Task: estimate the r²SCAN+SOC result for In3V2 (space group C2/m).
Answer: heat of formation 0.11 eV atom⁻¹

Q: What does LDA give for Sc6Se3Te2O (space group C2/m) (remark: doubtful: it includes the strain energy of another functional's geometry)?
A: The heat of formation is -1.69 eV atom⁻¹.

Q: What does PBEsol give for Ag2W3Mo3O16 (space group C2)?
A: The heat of formation is -1.75 eV atom⁻¹.

Q: What does r²SCAN+rVV10 give for Co4RhHf (space group F-43m)?
A: The heat of formation is -0.29 eV atom⁻¹.

Task: estimate the HSE06 result for CdCu2GeS2Te2 (space group Fmm2).
Answer: heat of formation -0.37 eV atom⁻¹

Q: What does PBEsol give for W3Ge (space group P4/mmm)?
A: The heat of formation is 0.32 eV atom⁻¹.

Task: estimate the PBEsol result for TaMoWC3 (space group P-6).
Answer: heat of formation -0.24 eV atom⁻¹

Q: What does r²SCAN+rVV10 give for NiMo3 (space group Pm-3n)?
A: The heat of formation is 0.07 eV atom⁻¹.